Computed values

HSE06 hybrid DFT gives H_i near the SiO2/GaN(1-100) interface (depth of 3.3 Å in amorphous SiO2 from interface 1, 1 O neighbor(s) in charge state +1, 1 Si neighbor(s) in charge state -1) (remark: one site in one model; shallow levels aren't counted; its depth differs with its charge) a stable charge across the gap of GaN of 1 e.
r2SCAN meta-GGA gives Si-on-Ga substitution near the Si3N4/polar GaN interfaces (0.8 Å into the GaN from its (0001) gallium-face interface with Si3N4 (interface 1)) (remark: one site in one model; shallow levels aren't counted) a stable charge across the gap of GaN of 1 e.